formula & case & functional & remark & change on doping in the vacuum-level step (polarization's positive face minus polarization's negative face) [eV] \\
\hline
freestanding HfO$_{2}$ membrane with (001) faces and 6 cation layers, derived from the polar oIII polymorph (Pca2_1) & polar axis c, 1×2 cell, with 2 × (OH⁻ added on the positive face and H⁺ added on the negative face), doped with 1 Zr for Hf per 52 Å² cell, dopants in the outermost cation layer at the polarization's negative face & LDA on r2SCAN+rVV10 geometries & not checked against measurements; sensitive to the arrangement of H & 0.02 \\
freestanding Hf$_{0.5}$Zr$_{0.5}$O$_{2}$ membrane with (001) faces and 6 cation layers, derived from the polar oIII polymorph (Pca2_1) & polar axis c, Hf and Zr in alternate planes, 1×2 cell, with 2 × (OH⁻ added on the positive face and H⁺ added on the negative face), doped with 1 Ge for Hf per 53 Å² cell, dopants in the outermost cation layer at the polarization's positive face & LDA on r2SCAN+rVV10 geometries & not checked against measurements; sensitive to the arrangement of H & -0.04 \\